With PBEsol on r²SCAN geometries, we obtain for an Ir interstitial in Ti₂AlN (P6₃/mmc) (remark: not checked against measurements) a solution energy of Ir relative to bulk Ir of 0.96 eV.
Calculations on vacant O site near the boundary between non-crystalline ZrO₂ and non-crystalline SiO₂ (1.3 Å deep in the a-ZrO₂ layer measured from interface 2, bonded to 3 Zr) with HSE (remark: one site in one model) yield a total spin magnetization in charge state +1 of 1 Bohr magnetons, a shortest distance between Zr atoms on opposite sides of the vacancy, charge state +1 of 3.18 angstrom and a largest Hirshfeld atomic magnetic moment, on Zr, in charge state +1 of 0.30 Bohr magnetons.